Formula, Symmetry, System, Functional, Remark, Defect formation enthalpy ΔHf [eV]
fcc plutonium dihydride, -, "neutral C interstitial defect (Cᵢ), 24-atom cell, H-rich growth conditions", GGA-PBEsol, not the ground state; doubtful, 0.3
V3P, Pm-3n, "neutral O interstitial, 32-atom cell, V-rich", DFT-LDA, doubtful: it includes the strain energy of another functional's geometry, -1.2
orthorhombic TiTaB₃, "Cmcm, orthorhombic", "neutral B monovacancy (V_B) (site 3 of 3), vs. pure elements, 50 atoms/cell", GGA-PBEsol, -, 3.1
orthorhombic Pd₅CuSn₂, "Pbam, orthorhombic", "neutral Sn monovacancy (V_Sn), vs. pure elements, 32 atoms/cell", GGA-PBEsol, -, 2.6
rhombohedral Sc₄Pt₂AgZn, "R-3m, rhombohedral", "neutral Zn monovacancy (V_Zn), vs. pure elements, 32 atoms/cell", r2SCAN+SOC, -, 0.7
HgZn4S4Se, Cm, "neutral S vacancy (site 1 of 4), 30-atom cell, from the pure elements", r2SCAN+D4, -, 4.1
cubic HfIrCu₄, "F-43m, cubic", "neutral Cu antisite on the Ir site (Cu_Ir), vs. pure elements, 24 atoms/cell", PET-OMat-S (machine-learned potential), -, 0.9
rhombohedral Pd₃Se₈, "R-3, rhombohedral", "neutral H interstitial defect (Hᵢ), vs. pure elements, 44 atoms/cell", r²SCAN, -, 0.8